Simulation summary

Q: What does r²SCAN give for InAs (No. 216) ([100] tensile test at a constant confining pressure of 4 GPa, other stresses relaxed, stress and strain measured from the hydrostatically compressed state)?
A: The In-As bond length (most elongated bond of this type) under a tensile strain of 0% is 2.593 Å, the In-As bond length (most elongated bond of this type) under a tensile strain of 1% is 2.595 Å, the In-As bond length (most elongated bond of this type) under a tensile strain of 2.5% is 2.598 Å, the In-As bond length (most elongated bond of this type) under a tensile strain of 5% is 2.605 Å, the In-As bond length (most elongated bond of this type) under a tensile strain of 7.5% is 2.614 Å and the In-As bond length (most elongated bond of this type) under a tensile strain of 10% is 2.624 Å.